Simulation summary

crystal & system & functional & remark & result \\
\hline
wurtzite AlN alloyed with Ca and V at 4.17% and 2.08% of the cation sites, respectively & stress-free, one quasi-random Al45Ca2VN48 cell & r²SCAN+rVV10 & - & mean atomic charge of Al from Bader analysis 2.50 e; mean atomic charge of Ca from Bader analysis 1.42 e; mean atomic charge of V from Bader analysis 2.02 e; mean atomic charge of N from Bader analysis -2.44 e \\
wurtzite AlN alloyed with In and Y at 16.7% and 16.7% of the cation sites, respectively & stress-free, one quasi-random Al32In8Y8N48 cell & r²SCAN+rVV10 & - & mean atomic charge of Al from Bader analysis 2.49 e; mean atomic charge of In from Bader analysis 1.51 e; mean atomic charge of Y from Bader analysis 1.97 e; mean atomic charge of N from Bader analysis -2.24 e \\
monoclinic (P21/c) ZrO2 with Al on 12.5% of the cation sites and compensating vacancies on 3.12% of the O sites, with the dopants filling adjacent cation planes in turn, normal to the polar phase's a axis & stress-free, Zr28Al4O62 cell & r²SCAN+rVV10 & - & mean atomic charge of Al from Bader analysis 2.59 e; mean atomic charge of Zr from Bader analysis 2.68 e; mean atomic charge of O from Bader analysis -1.38 e \\
aluminum-doped HfO$_{2}$ in the polar Pca2_1 phase, Al on 6.25% of cation sites with compensating V_O on 1.56% of O sites & clamped to the polar phase's (001) plane at +2% biaxial strain, in its own lowest orientation, one quasi-random Hf30Al2O63 cell & r²SCAN+rVV10 & - & mean atomic charge of Al from Bader analysis 2.59 e; mean atomic charge of Hf from Bader analysis 2.73 e; mean atomic charge of O from Bader analysis -1.38 e \\
wurtzite Al0.67Sc0.33N with Y on 8.33% of the cation sites & (0001) film at +2% biaxial strain, one quasi-random Al28Sc16Y4N48 cell & r²SCAN+rVV10 & - & mean atomic charge of Al from Bader analysis 2.49 e; mean atomic charge of Sc from Bader analysis 1.88 e; mean atomic charge of Y from Bader analysis 1.97 e; mean atomic charge of N from Bader analysis -2.24 e \\
wurtzite AlN alloyed with Zn and Zr at 16.7% and 16.7% of the cation sites, respectively & (0001) film at +3% biaxial strain, one quasi-random Al32Zn8Zr8N48 cell & r²SCAN+rVV10 & - & mean atomic charge of Al from Bader analysis 2.49 e; mean atomic charge of Zn from Bader analysis 1.09 e; mean atomic charge of Zr from Bader analysis 2.31 e; mean atomic charge of N from Bader analysis -2.23 e \\
wurtzite Al$_{0.75}$Sc$_{0.25}$N doped with 4.17% Gd on the cation sites & stress-free, one quasi-random Al34Sc12Gd2N48 cell & r²SCAN+rVV10 & - & mean atomic charge of Al from Bader analysis 2.49 e; mean atomic charge of Sc from Bader analysis 1.88 e; mean atomic charge of Gd from Bader analysis 1.87 e; mean atomic charge of N from Bader analysis -2.31 e \\
cubic zinc-blende Al$_{0.67}$Sc$_{0.33}$N with 4.17% of the cations substituted by In & stress-free, one quasi-random Al30Sc16In2N48 cell & r²SCAN+rVV10 & - & mean atomic charge of Al from Bader analysis 2.48 e; mean atomic charge of Sc from Bader analysis 1.87 e; mean atomic charge of In from Bader analysis 1.47 e; mean atomic charge of N from Bader analysis -2.23 e \\
wurtzite AlN with Y on 8.33% of the cation sites & (0001) film at -1% biaxial strain, one quasi-random Al44Y4N48 cell & r²SCAN+rVV10 & - & mean atomic charge of Al from Bader analysis 2.50 e; mean atomic charge of Y from Bader analysis 1.97 e; mean atomic charge of N from Bader analysis -2.45 e \\
layered hexagonal (held flat) AlN with Ca on 12.5% of the cation sites and Zr on 12.5% of the cation sites & stress-free, one quasi-random Al36Ca6Zr6N48 cell & r²SCAN+rVV10 & - & mean atomic charge of Al from Bader analysis 2.50 e; mean atomic charge of Zr from Bader analysis 2.31 e; mean atomic charge of Ca from Bader analysis 1.40 e; mean atomic charge of N from Bader analysis -2.34 e \\
Al,Ce-codoped t-Hf$_{0.5}$Zr$_{0.5}$O$_{2}$ (P42/nmc) with 6.25% Al and 3.12% Ce on the cation sublattice and 1.56% of O sites vacant for charge compensation & stress-free, one quasi-random Zr15Hf14Al2CeO63 cell & r²SCAN+rVV10 & the tetragonal cell is distorted, and is tetragonal only on average & mean atomic charge of Al from Bader analysis 2.58 e; mean atomic charge of Hf from Bader analysis 2.73 e; mean atomic charge of Zr from Bader analysis 2.69 e; mean atomic charge of Ce from Bader analysis 2.42 e; mean atomic charge of O from Bader analysis -1.37 e \\
polar orthorhombic (Pca21) ZrO2 with Al on 12.5% of the cation sites and Ta on 12.5% of the cation sites & stress-free, one quasi-random Zr24Al4Ta4O64 cell & r²SCAN+rVV10 & - & mean atomic charge of Al from Bader analysis 2.60 e; mean atomic charge of Zr from Bader analysis 2.69 e; mean atomic charge of Ta from Bader analysis 3.03 e; mean atomic charge of O from Bader analysis -1.36 e \\
tetragonal (P42/nmc) ZrO$_{2}$ doped with Al on 6.25% of the cation sites, with compensating vacancies on 1.56% and uncompensated vacancies on 1.56% of the O sites & stress-free, one quasi-random Zr30Al2O62 cell & r²SCAN+rVV10 & - & mean atomic charge of Al from Bader analysis 2.58 e; mean atomic charge of Zr from Bader analysis 2.65 e; mean atomic charge of O from Bader analysis -1.37 e \\
wurtzite AlN doped with 50% Sc on the cation sites & (0001) film at -2% biaxial strain, one quasi-random Al24Sc24N48 cell & r²SCAN+rVV10 & - & mean atomic charge of Al from Bader analysis 2.49 e; mean atomic charge of Sc from Bader analysis 1.88 e; mean atomic charge of N from Bader analysis -2.18 e \\
P21/c HfO$_{2}$ co-doped with 12.5% Al on the cation sublattice and 6.25% F on the anion sublattice & stress-free, one quasi-random Hf28Al4O60F4 cell & r²SCAN+rVV10 & - & mean atomic charge of Al from Bader analysis 2.60 e; mean atomic charge of Hf from Bader analysis 2.73 e; mean atomic charge of O from Bader analysis -1.39 e; mean atomic charge of F from Bader analysis -0.85 e \\
wurtzite-type Al$_{0.67}$Sc$_{0.33}$N doped with beryllium on 8.33% of the cation sites and oxygen on 8.33% of the anion sites & stress-free, one quasi-random Al28Sc16Be4N44O4 cell & r²SCAN+rVV10 & - & mean atomic charge of Al from Bader analysis 2.50 e; mean atomic charge of Sc from Bader analysis 1.90 e; mean atomic charge of Be from Bader analysis 1.73 e; mean atomic charge of N from Bader analysis -2.29 e; mean atomic charge of O from Bader analysis -1.55 e \\
amorphous Al-Sn-Zn-O (Al:Sn:Zn = 1:2:4) & - & r2SCAN & a learned potential made the glass; not checked against measurements & ⟨q$_{Bader}$⟩ of Al 2.58 e; ⟨q$_{Bader}$⟩ of Sn 2.53 e; ⟨q$_{Bader}$⟩ of Zn 1.32 e; ⟨q$_{Bader}$⟩ of O -1.36 e \\
layered hexagonal (held flat) AlN with B on 16.7% of the cation sites and Y on 16.7% of the cation sites & stress-free, one quasi-random Al32B8Y8N48 cell & r²SCAN+rVV10 & - & mean atomic charge of Al from Bader analysis 2.50 e; mean atomic charge of B from Bader analysis 2.21 e; mean atomic charge of Y from Bader analysis 1.99 e; mean atomic charge of N from Bader analysis -2.37 e \\
wurtzite Al0.83Sc0.17N with In on 2.08% of the cation sites & stress-free, one quasi-random Al39Sc8InN48 cell & r²SCAN+rVV10 & - & mean atomic charge of Al from Bader analysis 2.50 e; mean atomic charge of In from Bader analysis 1.52 e; mean atomic charge of Sc from Bader analysis 1.89 e; mean atomic charge of N from Bader analysis -2.37 e \\
AlN:Nd (33.3 cat%), layered hexagonal structure with the layers fixed flat & stress-free, one quasi-random Al32Nd16N48 cell & r²SCAN+rVV10 & - & mean atomic charge of Al from Bader analysis 2.47 e; mean atomic charge of Nd from Bader analysis 1.85 e; mean atomic charge of N from Bader analysis -2.26 e \\
wurtzite AlN doped with 16.7% Nd on the cation sites & stress-free, one quasi-random Al40Nd8N48 cell & r²SCAN+rVV10 & - & mean atomic charge of Al from Bader analysis 2.49 e; mean atomic charge of Nd from Bader analysis 1.85 e; mean atomic charge of N from Bader analysis -2.38 e \\
wurtzite Al$_{0.75}$Sc$_{0.25}$N with oxygen substituted on 6.25% of anion sites and a compensating cation-vacancy concentration of 2.08% of cation sites & (0001) film at 0% biaxial strain, one quasi-random Al35Sc12N45O3 cell & r²SCAN+rVV10 & - & mean atomic charge of Al from Bader analysis 2.50 e; mean atomic charge of Sc from Bader analysis 1.90 e; mean atomic charge of N from Bader analysis -2.34 e; mean atomic charge of O from Bader analysis -1.59 e \\
Al$_{0.75}$Sc$_{0.25}$N, layered hexagonal, buckling suppressed by constraint, Hf dopant on 6.25% and compensating V$_{cation}$ on 2.08% of cation sites & stress-free, one quasi-random Al32Sc12Hf3N48 cell & r²SCAN+rVV10 & - & mean atomic charge of Al from Bader analysis 2.51 e; mean atomic charge of Sc from Bader analysis 1.88 e; mean atomic charge of Hf from Bader analysis 2.34 e; mean atomic charge of N from Bader analysis -2.29 e \\
layered hexagonal polymorph of AlN with its layers kept planar & clamped to the wurtzite phase's (0001) plane at -2% biaxial strain & r²SCAN+rVV10 & - & mean atomic charge of Al from Bader analysis 2.53 e; mean atomic charge of N from Bader analysis -2.53 e \\
cubic zinc-blende AlN with 41.7% of the cations substituted by Sc & stress-free, one quasi-random Al28Sc20N48 cell & r²SCAN+rVV10 & - & mean atomic charge of Al from Bader analysis 2.48 e; mean atomic charge of Sc from Bader analysis 1.86 e; mean atomic charge of N from Bader analysis -2.22 e \\
zinc blende Al0.83Sc0.17N with In on 12.5% of the cation sites & stress-free, one quasi-random Al34Sc8In6N48 cell & r²SCAN+rVV10 & - & mean atomic charge of Al from Bader analysis 2.49 e; mean atomic charge of Sc from Bader analysis 1.87 e; mean atomic charge of In from Bader analysis 1.49 e; mean atomic charge of N from Bader analysis -2.26 e \\
(Ca, Si) co-doped layered hexagonal AlN with 12.5% Ca and 12.5% Si on the cation sites, layers held flat & stress-free, one quasi-random Al36Ca6Si6N48 cell & r²SCAN+rVV10 & - & mean atomic charge of Al from Bader analysis 2.51 e; mean atomic charge of Si from Bader analysis 3.12 e; mean atomic charge of Ca from Bader analysis 1.39 e; mean atomic charge of N from Bader analysis -2.45 e \\
wurtzite AlN with Ca on 16.7% of the cation sites and Ti on 16.7% of the cation sites & (0001) film at -3% biaxial strain, one quasi-random Al32Ca8Ti8N48 cell & r²SCAN+rVV10 & - & mean atomic charge of Al from Bader analysis 2.49 e; mean atomic charge of Ca from Bader analysis 1.42 e; mean atomic charge of Ti from Bader analysis 2.01 e; mean atomic charge of N from Bader analysis -2.23 e \\
layered hexagonal (held flat) AlN with Gd on 41.7% of the cation sites & stress-free, one quasi-random Al28Gd20N48 cell & r²SCAN+rVV10 & - & mean atomic charge of Al from Bader analysis 2.47 e; mean atomic charge of Gd from Bader analysis 1.87 e; mean atomic charge of N from Bader analysis -2.22 e \\
hexagonal Al$_{0.75}$Sc$_{0.25}$N (layered, basal planes fixed flat) with 12.5% Zn cation-site occupancy and a compensating N-site vacancy fraction of 4.17% & stress-free, one quasi-random Al30Sc12Zn6N46 cell & r²SCAN+rVV10 & - & mean atomic charge of Al from Bader analysis 2.50 e; mean atomic charge of Zn from Bader analysis 1.05 e; mean atomic charge of Sc from Bader analysis 1.88 e; mean atomic charge of N from Bader analysis -2.26 e \\
Al$_{0.75}$Sc$_{0.25}$N:Y (16.7 cat%), layered hexagonal structure with the layers fixed flat & stress-free, one quasi-random Al28Sc12Y8N48 cell & r²SCAN+rVV10 & - & mean atomic charge of Al from Bader analysis 2.49 e; mean atomic charge of Y from Bader analysis 1.96 e; mean atomic charge of Sc from Bader analysis 1.89 e; mean atomic charge of N from Bader analysis -2.25 e \\
Mg+Zr co-substituted AlN in the zinc blende structure (cation site fractions: Mg 12.5%, Zr 12.5%) & stress-free, one quasi-random Al36Mg6Zr6N48 cell & r²SCAN+rVV10 & - & mean atomic charge of Al from Bader analysis 2.49 e; mean atomic charge of Zr from Bader analysis 2.25 e; mean atomic charge of Mg from Bader analysis 1.69 e; mean atomic charge of N from Bader analysis -2.36 e \\